Calculated properties

Compound  Symmetry  Case  Functional  Distance from Os to its nearest atom (at the core) [Å]  Löwdin charge of Os (at the core) [e]  Distance of its best site from the core's centre [Å]  Excess Voronoi volume of its best site in the clean core [%]
Ta  Im-3m  Os on Ta's site at the 1/2⟨111⟩ edge dislocation, Burgers vector 1/2⟨111⟩, line along ⟨112⟩, glide plane (110), one defect per 8.0 Å of line  PBEsol  2.52  0.25  1.9  -3.3